Simulation summary

| formula | case | functional | remark | result |
|---|---|---|---|---|
| P solute at the CSL-matched Rh(111)‖Ti(0001) interface | solute substituted into the most open Rh site, one per 1.00 nm², 16:13 surface cells matched, rotation angle 13.9°, Ti strains 1.6% and 1.6% | r2SCAN | not checked against measurements; an idealized interface, with no sites tried inside the Ti | segregation energy from a substitutional site in bulk Rh (negative if bound) -0.10 eV |
| W at the Rh/TaN coincidence phase boundary, (111) plane of Rh against the Ta-terminated (0001) plane of WC-type TaN | solute on the most compressed Rh site, one per 1.00 nm², 16:13 cell match, 13.9° rotation, TaN strain 1.5% and 1.5% | r2SCAN | not checked against measurements; an idealized interface, with no sites tried inside the TaN | segregation energy from a substitutional site in bulk Rh (negative if bound) 0.35 eV |
| zinc at the coincidence interface of rhodium (111) with silicon-terminated 3C-SiC(111) | 1 solute per 0.75 nm², 4:3 surface unit cell match, twist angle 30°, SiC strain 0.7% and 0.7% | PBEsol | not checked against measurements; an idealized interface, with no sites tried inside the SiC | segregation energy from a substitutional site in bulk Rh (negative if bound) (most stable site) -0.13 eV |
| Al at the coincidence interface of Rh(111) with N-terminated wurtzite AlN(000-1) | one solute atom per 0.75 nm², matched at 4:3 surface cells, rotated by 30°, AlN strained by -0.1% and -0.1% | r2SCAN | not checked against measurements; an idealized interface, with no sites tried inside the AlN | segregation energy from a substitutional site in bulk Rh (negative if bound) (most stable site) -0.25 eV |
| Mo-doped Σ3 (111)[1-10] symmetric tilt grain boundary of fcc Rh | 1 solute atom per 0.75 nm² | RPBE | the same calculation in r2SCAN missed its lab check | segregation energy from a substitutional site in bulk Rh (negative if bound) (most stable site) -0.05 eV |
| Zr at the coincidence interface of Rh(111) with β-Si3N4(0001) | substituting on the most open Rh site, one solute atom per 1.56 nm², matched at 25:3 surface cells, rotated by 30°, Si3N4 strained by 2% and 2% | r2SCAN | not checked against measurements; an idealized interface, with no sites tried inside the Si3N4 | segregation energy from a substitutional site in bulk Rh (negative if bound) -1.19 eV |